Computed values

[PBEsol] rocksalt titanium(III) nitride (Fm-3m, #225), -2.4% biaxial strain in the (111) plane: resistivity at 300 K = 12 μΩ cm [measured: unstrained TiN (rock-salt, Fm-3m): resistivity = 25 μΩ cm]
[rVV10] TaSnPtS6 (Cm) (remark: without LO-TO splitting): highest zone-center phonon = 332 cm-1
[optB86b-vdW] B2NP (P-4m2), at 8 GPa: volume = 8 Å³/atom
[PBEsol+DMFT] Cs2KMoBrF5 (I4mm), +1.5% biaxial strain in the (001) plane: largest lasting moment of a d shell in the paramagnet = 2.865 μB, largest instantaneous moment of a d shell = 2.972 μB